Computed values

an adlayer of AlF on Ru(0001), 1.02 nm² cell; rev-vdW-DF2 (remark: not checked against measurements; lies above a mixture of thinner and denser layers in rev-vdW-DF2); average adsorption energy per adsorbate at a coverage of 3.9 nm⁻² (negative if bound) -3.21 eV; average adsorption energy per adsorbate at a coverage of 5.9 nm⁻² (negative if bound) -3.18 eV; average adsorption energy per adsorbate at a coverage of 9.8 nm⁻² (negative if bound) -3.23 eV
C6H6-covered Mo(110), lateral cell area: 1.75 nm²; RPBE//rev-vdW-DF2 (remark: not checked against measurements; at best metastable in rev-vdW-DF2; a forced packing, past saturation); average adsorption energy per adsorbate at a coverage of 3.4 nm⁻² (negative if bound) 0.45 eV